DFT results

| compound | space group | theory | theoretical energy gap [eV] |
|---|---|---|---|
| O13Sb6 | Imm2, No. 44 | DFT-HSE06 | 3.22 |
| Cs4KZn3F12 | Im-3m | DFT-HSE06 | 0.00 |
| sodium calcium gallium phosphide Na3Ca3GaP4 | P6_3mc, No. 186 | DFT-HSE06 | 1.50 |
| C15H12N4OS | P-1, No. 2 | DFT-HSE06 | 3.56 |